First-principles data

Task: estimate the DFT-r2SCAN result for a (110) slab of Ca5Mg (space group #123) (film thickness 5.6 Å).
Answer: mean distance to the closest neighbouring atom 3.520 Å, slab thickness between the outermost nuclei 2.742 Å and minimum nearest-neighbour distance 3.270 Å

Task: estimate the DFT-PBEsol result for a (11-20) slab of CaAuAs (space group #186) (film thickness 4.4 Å).
Answer: mean distance to the closest neighbouring atom 2.651 Å, slab thickness between the outermost nuclei 2.419 Å and minimum nearest-neighbour distance 2.535 Å

Task: estimate the DFT-r2SCAN result for a (010) slab of Ga2V2O7 (space group #12) (film thickness 4.3 Å).
Answer: mean distance to the closest neighbouring atom 1.824 Å, slab thickness between the outermost nuclei 3.046 Å and minimum nearest-neighbour distance 1.772 Å

Task: estimate the DFT-r2SCAN result for a (001) slab of ZrNiSi2 (space group #63) (film thickness 13.4 Å).
Answer: mean distance to the closest neighbouring atom 2.373 Å, slab thickness between the outermost nuclei 11.80 Å and minimum nearest-neighbour distance 2.166 Å

Task: estimate the DFT-HSE06 result for a (10-10) slab of Tl2ZrF6 (space group #164) (film thickness 10.5 Å).
Answer: mean distance to the closest neighbouring atom 2.171 Å, slab thickness between the outermost nuclei 8.792 Å and minimum nearest-neighbour distance 1.972 Å

Q: What does DFT-r2SCAN give for a (100) slab of MgPt5Ag2 (space group #139) (film thickness 9.8 Å)?
A: The mean distance to the closest neighbouring atom is 2.732 Å, the slab thickness between the outermost nuclei is 8.136 Å and the minimum nearest-neighbour distance is 2.662 Å.

Task: estimate the DFT-r2SCAN result for the (001) surface of MgV5Ru6 (space group Immm) (12.6 Å film).
Answer: mean distance to the closest neighbouring atom 2.525 Å, slab thickness between the outermost nuclei 10.78 Å and minimum nearest-neighbour distance 2.405 Å

Task: estimate the DFT-r2SCAN result for a (001) slab of V3Ni2 (space group #139) (film thickness 9.5 Å).
Answer: mean distance to the closest neighbouring atom 2.506 Å, slab thickness between the outermost nuclei 7.322 Å and minimum nearest-neighbour distance 2.506 Å

Q: What does DFT-PBEsol give for the (100) surface of TaFe2Pt (space group I-4m2) (7.4 Å film)?
A: The mean distance to the closest neighbouring atom is 2.571 Å, the slab thickness between the outermost nuclei is 5.521 Å and the minimum nearest-neighbour distance is 2.460 Å.

Task: estimate the DFT-PBEsol result for a (100) film of Ca2Cu2Ga (about 8 Å thick, with Mg for the outermost Ca).
Answer: mean distance to the closest neighbouring atom 2.616 Å, thickness between the outermost atoms 6.210 Å and dNN between a substituted site and the rest of the film 2.774 Å

Task: estimate the DFT-r2SCAN result for the (100) surface of MoGeSi (space group P4/nmm) (13.6 Å film).
Answer: mean distance to the closest neighbouring atom 2.521 Å, slab thickness between the outermost nuclei 12.08 Å and minimum nearest-neighbour distance 2.413 Å

Q: What does DFT-r2SCAN give for a (001) slab of LiRuO3 (space group #62) (film thickness 10.0 Å)?
A: The mean distance to the closest neighbouring atom is 1.850 Å, the slab thickness between the outermost nuclei is 10.18 Å and the minimum nearest-neighbour distance is 1.683 Å.

Q: What does DFT-r2SCAN give for a (110) slab of half-Heusler MgCuSb (film thickness 6.5 Å)?
A: The mean distance to the closest neighbouring atom is 2.603 Å, the slab thickness between the outermost nuclei is 4.715 Å and the minimum nearest-neighbour distance is 2.504 Å.

Task: estimate the DFT-r2SCAN result for the (110) surface of Co2CuAl3 (space group P4/mmm) (4.0 Å film).
Answer: mean distance to the closest neighbouring atom 2.463 Å, slab thickness between the outermost nuclei 2.106 Å and minimum nearest-neighbour distance 2.441 Å

Task: estimate the DFT-r2SCAN result for a (100) slab of Ag3Te (space group #139) (film thickness 4.3 Å).
Answer: mean distance to the closest neighbouring atom 2.772 Å, slab thickness between the outermost nuclei 3.427 Å and minimum nearest-neighbour distance 2.676 Å

Q: What does DFT-HSE06 give for a (110) slab of chalcopyrite ZnGeN2 (film thickness 8.0 Å)?
A: The mean distance to the closest neighbouring atom is 1.854 Å, the slab thickness between the outermost nuclei is 6.870 Å and the minimum nearest-neighbour distance is 1.736 Å.

Q: What does DFT-HSE06 give for a (010) slab of SrCa5O6 (space group #12) (film thickness 5.1 Å)?
A: The mean distance to the closest neighbouring atom is 2.357 Å, the slab thickness between the outermost nuclei is 3.292 Å and the minimum nearest-neighbour distance is 2.341 Å.

Task: estimate the DFT-PBEsol result for a (101) slab of Ti4CoBi2 (space group #140) (film thickness 10.9 Å).
Answer: mean distance to the closest neighbouring atom 2.531 Å, slab thickness between the outermost nuclei 9.877 Å and minimum nearest-neighbour distance 2.236 Å

Q: What does DFT-r2SCAN give for a (110) slab of HfRhPdSn (space group #216) (film thickness 6.9 Å)?
A: The mean distance to the closest neighbouring atom is 2.720 Å, the slab thickness between the outermost nuclei is 4.869 Å and the minimum nearest-neighbour distance is 2.657 Å.

Task: estimate the DFT-HSE06 result for the (100) surface of Al5P2As3 (space group C2) (8.8 Å film).
Answer: mean distance to the closest neighbouring atom 2.322 Å, slab thickness between the outermost nuclei 8.283 Å and minimum nearest-neighbour distance 2.202 Å

Task: estimate the DFT-PBEsol result for a (100) film of LaAu2ZnAl (about 8 Å thick, with Si for the outermost Al).
Answer: mean distance to the closest neighbouring atom 2.625 Å, thickness between the outermost atoms 6.256 Å and dNN between a substituted site and the rest of the film 2.409 Å

Task: estimate the r²SCAN+rVV10 result for a free-standing 2D crystal of HfMoSn3Se10 (space group #8) (2-layer).
Answer: mean distance to the closest neighbouring atom 2.641 Å, thickness between the outermost atoms 9.527 Å and mean spacing of neighbouring layers 6.182 Å

Task: estimate the DFT-r2SCAN result for a (010) slab of CaMg2Rh (space group #62) (film thickness 11.7 Å).
Answer: mean distance to the closest neighbouring atom 2.744 Å, slab thickness between the outermost nuclei 10.74 Å and minimum nearest-neighbour distance 2.633 Å

Q: What does DFT-r2SCAN give for a (110) slab of MgAg8Sn2 (space group #12) (film thickness 11.8 Å)?
A: The mean distance to the closest neighbouring atom is 2.841 Å, the slab thickness between the outermost nuclei is 11.07 Å and the minimum nearest-neighbour distance is 2.718 Å.

Task: estimate the DFT-r2SCAN result for a (111) slab of body-centered cubic Na (film thickness 9.6 Å).
Answer: mean distance to the closest neighbouring atom 3.506 Å, slab thickness between the outermost nuclei 8.216 Å and minimum nearest-neighbour distance 3.458 Å

Task: estimate the DFT-PBEsol result for a (001) thin film of CdHfF6 (≈8 Å thick, F → Cl substitution at the outermost F sites).
Answer: mean distance to the closest neighbouring atom 2.085 Å, thickness between the outermost atoms 9.331 Å and dNN between a substituted site and the rest of the film 2.345 Å

Task: estimate the DFT-r2SCAN result for a (001) slab of Mg5Pt6Al (space group #71) (film thickness 12.4 Å).
Answer: mean distance to the closest neighbouring atom 2.645 Å, slab thickness between the outermost nuclei 11.09 Å and minimum nearest-neighbour distance 2.526 Å

Q: What does DFT-HSE06 give for a (100) slab of GaAl4As4Sb (space group #119) (film thickness 6.1 Å)?
A: The mean distance to the closest neighbouring atom is 2.470 Å, the slab thickness between the outermost nuclei is 4.863 Å and the minimum nearest-neighbour distance is 2.438 Å.

Q: What does DFT-r2SCAN give for a (110) slab of Y2PdAg (space group #123) (film thickness 14.9 Å)?
A: The mean distance to the closest neighbouring atom is 2.946 Å, the slab thickness between the outermost nuclei is 12.59 Å and the minimum nearest-neighbour distance is 2.830 Å.

Task: estimate the DFT-PBEsol result for a (010) film of PtAg3 (about 8 Å thick ({110} on the underlying cubic axes), with Au for the outermost Ag).
Answer: mean distance to the closest neighbouring atom 2.743 Å, thickness between the outermost atoms 7.009 Å and dNN between a substituted site and the rest of the film 2.751 Å

Q: What does DFT-r2SCAN give for a (10-10) slab of Mg6La2Ge3 (space group #189) (film thickness 14.2 Å)?
A: The mean distance to the closest neighbouring atom is 2.780 Å, the slab thickness between the outermost nuclei is 12.45 Å and the minimum nearest-neighbour distance is 2.614 Å.

Q: What does DFT-r2SCAN give for a (110) slab of Pd8ZnIn2 (space group #12) (film thickness 11.7 Å)?
A: The mean distance to the closest neighbouring atom is 2.659 Å, the slab thickness between the outermost nuclei is 11.05 Å and the minimum nearest-neighbour distance is 2.583 Å.